First-principles data

- zirconium titanium silicide ZrTiSi in P4/nmm, #129, superlattice with a 1 + 1 repeat: PBEsol+DMFT calculated band gap 0.0 eV
- intermetallic YZrCo2Al in Imm2, #44: PBEsol+DMFT calculated band gap 0.0 eV
- Mg2Cd2Hg2S4TeSe in Cm, #8, superlattice with a 2 + 2 repeat: HSE06 calculated band gap 1.6 eV
- ZnHg2TeSe2 in Cmc21, #36: r2SCAN calculated band gap 0.2 eV
- SrMg2AsP in Cmme, #67, superlattice with a 2 + 2 repeat: PBEsol calculated band gap 0.3 eV
- Sr3Pb3N2Bi2 in P-6m2, #187, superlattice with a 1 + 1 repeat: LDA calculated band gap 0.0 eV
- Y6Ru4ZnCd in P4/mmm, 2 + 2 superlattice: MS1 calculated band gap 0.0 eV
- intermetallic MgZrCo2Ni2 in Imm2, #44, superlattice with a 1 + 1 repeat: PBEsol calculated band gap 0.0 eV
- YLu in P-6m2, 3 + 3 superlattice: r2SCAN+SOC calculated band gap 0.0 eV
- chromium molybdenum boride CrMoB in P4/nbm, #125, superlattice with a 2 + 2 repeat: r2SCAN calculated band gap 0.0 eV
- intermetallic Sc8FeRuCo2 in P21212, #18, superlattice with a 2 + 2 repeat: PBEsol calculated band gap 0.0 eV
- EuHCl in P4/nmm, #129: HSEsol calculated band gap 1.7 eV
- intermetallic TiFe2Al in Fm-3m, #225: r2SCAN calculated band gap 0.0 eV
- LiLa2AuO2Te2 in P-4m2, #115: vdW-DF2 calculated band gap 1.1 eV
- intermetallic TiIr2Cu in P4/mmm, #123: MS-PBEl calculated band gap 0.0 eV
- HfZrNi2Au2Si4 in P-4m2, #115, superlattice with a 2 + 2 repeat: vdW-DF calculated band gap 0.0 eV
- chalcopyrite MgGeSb2: LDA calculated band gap 0.2 eV
- manganese platinum sulfide MnPtS4 in C2/m, #12: HSE06 (remark: doubtful: the gap is so narrow that the bands may be crossed or inverted) calculated band gap 0.1 eV
- intermetallic Cd2HfAlPd4 in P4/mmm, #123, superlattice with a 1 + 1 repeat: HSE06 calculated band gap 0.0 eV
- intermetallic Cu10AlIn in P-62m, #189, superlattice with a 1 + 1 repeat: PBEsol calculated band gap 0.0 eV
- LaScW2Fe2 in Pmna, 2 + 2 superlattice: r2SCAN (remark: doubtful: it relaxed to a cell whose proportions differ from the given one's by over 8%) calculated band gap 0.0 eV
- yttrium ruthenium zinc boride Y2RuZnB in P4/mmm, #123: r2SCAN+SOC calculated band gap 0.0 eV
- intermetallic MoPdPt in Cmmm, #65, superlattice with a 1 + 1 repeat: r2SCAN calculated band gap 0.0 eV
- yttrium molybdenum oxide Y2MoO2 in I4/mmm, #139: PBEsol+DMFT calculated band gap 0.0 eV